First-principles data

Task: estimate the r2SCAN+rVV10 result for the band of the C-C stretch of CH bonded to two C and two Ru (mixed with the bend of CH bonded to two C and two Ru; C-C stretch of CH bonded to two C and Ru; one mode per cell) at the reacting site after the step RuCp2 → C10H9Ru* + H* (RuCp2 dissociates at a C-H bond of a ring) on Ru(0001) with 0.25 ML of O in hcp hollows, (2×2) (1.0 nm² cell) (remark: such values missed their lab check in r2SCAN+rVV10; the product may have lower forms).
Answer: band position (harmonic approximation) 975 cm^-1

Q: What does r2SCAN on r2SCAN+rVV10 geometries give for the adsorbed product of the step AlCl3 → AlCl2* + Cl* on clean (100) surface of TiN (coverage 0.86 per nm²) (remark: the product may have lower forms)?
A: The WF after adsorption is 4.24 eV.

Task: estimate the r2SCAN on r2SCAN+rVV10 geometries result for a surface Mg atom (bonded to 4 O, and to O of the adsorbate; level with the adsorbate-free surface's top heavy atom; one of 3 alike) beside intact adsorbed Mo(CO)6 on clean (100) surface of MgO (coverage 0.71 per nm²) (remark: a bond of the surface opens).
Answer: Mg Bader charge (ground state) 1.67 e, final-state partial charge on Mg from Bader analysis, including the charge of the core hole 2.26 e and spread of initial-state Mg 2p3/2 binding-energy shifts over like sites (maximum minus minimum) 0.16 eV

Q: What does rev-vdW-DF2 give for MoO$_{2}$Br on the Mo/Si-terminated (110) surface of tetragonal MoSi$_{2}$ (remark: this method missed its lab check)?
A: The adsorption energy E$_{ads}$ (negative = bound) is -4.64 eV and the formation energy referenced to solid Mo and gas-phase HBr, H$_{2}$O and H$_{2}$ is -2.93 eV.